First-principles data

## AlO₆SbTi (P4₂nm, no. 102)
r2SCAN results
formation energy per atom: -2.65 eV atom⁻¹

## Be₈SnTe₁₀ (P222₁, no. 17)
r2SCAN+rVV10 results
formation energy per atom: -0.40 eV atom⁻¹

## CHf₆N (P3̄1c, no. 163)
r2SCAN results
formation energy per atom: -0.77 eV atom⁻¹

## Ge₂HfNi₂Ti (P4̄m2, no. 115)
r2SCAN results
formation energy per atom: -0.76 eV atom⁻¹

## MoB2O6 (C2)
HSE06 results
formation energy per atom: -2.16 eV atom⁻¹

## PbTa2O6 (R-3m)
r2SCANh results
formation energy per atom: -2.77 eV atom⁻¹

## TaRu3B (Pm-3m)
r2SCAN results
formation energy per atom: -0.34 eV atom⁻¹

## BaO₃Ta (Pm3̄m, no. 221)
r2SCAN results
formation energy per atom: -3.14 eV atom⁻¹

## Th3SnO8 (Pca21)
HSE06 results
formation energy per atom: -3.42 eV atom⁻¹

## B₂Ta₅W₄ (Pmmn, no. 59)
r2SCAN results
formation energy per atom: -0.38 eV atom⁻¹

## BeOsPt₇Si₃ (R3m, no. 160)
r2SCAN results
formation energy per atom: -0.63 eV atom⁻¹

## Al₂As₄GeMg (I4̄, no. 82)
r2SCAN+rVV10 results
formation energy per atom: -0.45 eV atom⁻¹